{"formula": "Si8GeCSn6", "sg": "Cm", "xc": "LAK", "remark": "doubtful: it includes the strain energy of another functional's geometry", "formation enthalpy [eV atom⁻¹]": 0.38}
{"formula": "ZnBa2TeO6", "sg": "Fm-3m", "case": "Au_Zn center, 1/4 substitution", "xc": "DFT (PBEsol)", "a-axis lattice constant [Å]": 8.208, "doped-site bond distance d_avg, averaged over the 6 nearest neighbours [Å]": 2.176, "lattice volume change on a per-atom basis [%]": 2.439}
{"formula": "strontium titanium nickel antimonide SrTiNi2Sb2", "sg": "R3m", "case": "(11-20) surface plane, t_film = 8.6 Å", "xc": "DFT-LDA", "IP [eV]": 3.59}
{"formula": "WMoAl10", "sg": "P312", "case": "neutral Al vacancy (site 3 of 5), 36-atom cell", "xc": "DFT (PBEsol)", "density of states within about 0.4 eV of the Fermi energy [states/eV per atom]": 0.287}